First-principles data

- bare Mo(110), reaction [C4H9O3P]H* + MoCl5 → [C4H9O3P]MoCl4* + HCl at a full inhibitor layer of butylphosphonic acid (bound by BuPO3H2 → PC4H10O3* + ½ H2; 5.9 per nm²), less one molecule per cell,, 1.54 nm² cell, gas at 10 Pa: transition-state theory on rev-vdW-DF2//r²SCAN+rVV10 (remark: not checked against measurements; each molecule is taken to wait as the bound ion; from a constrained structure, not a true saddle; the adsorbed precursor is ionized, so this holds only at about one per cell; the reference layer relaxed to a lower form; with estimated vibrations) log10[k(400 °C)/s⁻¹] for the adsorbed precursor state reacting -9.2
- amorphous HfO<sub>2</sub> with 6.7 OH/nm², reaction [C6H13S]* + Hf(NMe2)4 → NMe2* + [C6H13S]Hf(NMe2)3 (Hf(NMe2)4 = tetrakis(dimethylamido)hafnium) at a full inhibitor layer of hexanethiol (bound by HexSH + OH* → C6H13S* + H2O; 4.2 per nm²), supercell area 1.19 nm², p<sub>gas</sub> = 10 Pa: transition-state theory on ωB97M-V//r²SCAN+rVV10 (remark: not checked against measurements; from a constrained structure, not a true saddle; one patch of a glass that a learned potential made; the constraint may raise the top; the products lie above the transition state; with estimated vibrations) log10[k(250 °C)/s⁻¹] for the adsorbed precursor state reacting -10.6